{"compound": "orthorhombic Zr3PbC (010)", "space_group": "#63", "method": "r2SCAN", "adsorption energy of O by r2SCAN [eV]": -2.779}
{"compound": "Cs2GeO2Se", "space_group": "P-1", "method": "HSE06", "theoretical band gap [eV]": 3.8}
{"compound": "HfCuSi2", "space_group": "P4/nmm", "method": "r2SCAN+rVV10", "bulk modulus [GPa]": 146}
{"compound": "CuGaSnS4", "space_group": "I-4", "method": "r2SCAN", "density [g/cm³]": 4.10, "energy above competing phases [meV/atom]": 32, "cohesive energy [eV/atom]": 3.70}